Computed values

BaFe2OS2 (Pmmn) was studied in DFT (r2SCAN), where its electron effective mass along a equals 4.1 mₑ, its m_e* along c equals 5.6 mₑ and its electron effective mass along [010] equals 15 mₑ.
BaMnUO6 (P312) was studied in r2SCAN+U, where its in-plane (ab) electron effective mass equals 10 mₑ and its m_e* along c equals 10 mₑ.
CdGa2SeS3 (P1) was studied in DFT (r2SCAN), where its electron effective mass along a direction 21° from [1−10] equals 0.21 mₑ, its electron effective mass along a direction 21° from [01−1] equals 0.22 mₑ and its effective mass of electrons at an angle of 12° to the normal of the ab plane equals 0.27 mₑ.
Within r2SCAN+rVV10, Cs2PtO2 (I4/mmm) is found to have an in-plane (ab) electron effective mass of 46 mₑ and a m_e* along c of 41 mₑ.
Within r2SCAN+U, V2O3F (Amm2) is found to have an electron effective mass along [010] of 3.1 mₑ, a m_e* along c of 6.8 mₑ and an electron effective mass along a of 41 mₑ.
Ba2MgCl6 (P21/c) was studied in r2SCAN+rVV10, where its electron effective mass m* along a direction tilted 7° from the reciprocal axis a* equals 1.6 mₑ, its electron effective mass along [010] equals 1.8 mₑ and its electron effective mass m_e* at 7° from c equals 2.3 mₑ.
Within r2SCAN+U+rVV10, Cs2CaCrBr6 (C2/m) is found to have an electron effective mass along [010] of 1.4 mₑ.
Rb3TbY2Te6 (C2/m) was studied in r2SCAN+rVV10, where its electron effective mass along a equals 0.43 mₑ, its electron effective mass along [010] equals 0.43 mₑ and its electron effective mass perpendicular to the ab plane equals 0.72 mₑ.
Within r2SCAN+rVV10, CsTlPbBr6 (P312) is found to have an in-plane (ab) electron effective mass of 1.5 mₑ and a m_e* along c of 1.1 mₑ.
Within r2SCAN+rVV10, PbC10N2H8Br2 (C2/m) is found to have an electron effective mass along [010] of 2.2 mₑ, an electron effective mass m* along a direction tilted 2° from the reciprocal axis a* of 3.4 mₑ and an electron effective mass m_e* at 2° from c of 8.1 mₑ.
MnSb2F12 (P-1) was studied in r2SCAN+U+rVV10, where its electron effective mass m_e* at 16° from c equals 0.75 mₑ and its electron effective mass perpendicular to that direction equals 0.78 mₑ.
Within DFT (r2SCAN), CsRbGa2As2O7 (Imm2) is found to have an electron effective mass along a of 1.2 mₑ, an electron effective mass along [010] of 1.3 mₑ and a m_e* along c of 1.9 mₑ.
Within r2SCAN+rVV10, Li2PaTe3 (C2/m) is found to have an electron effective mass along a direction 12° from [101] of 2.7 mₑ, an electron effective mass along [010] of 4.2 mₑ and an electron effective mass along a direction 13° from [10−1] of 5.9 mₑ.
K2PuW3O12 (R-3m) was studied in DFT (r2SCAN), where its in-plane (ab) electron effective mass equals 2.6 mₑ and its m_e* along c equals 1.1 mₑ.
Within r2SCAN+rVV10, Cs5Nb2S4Br9 (Immm) is found to have an electron effective mass along a of 1.9 mₑ.
Within DFT (r2SCAN), La2(CN2)3 (R-3c) is found to have an in-plane (ab) electron effective mass of 1.8 mₑ and a m_e* along c of 1.3 mₑ.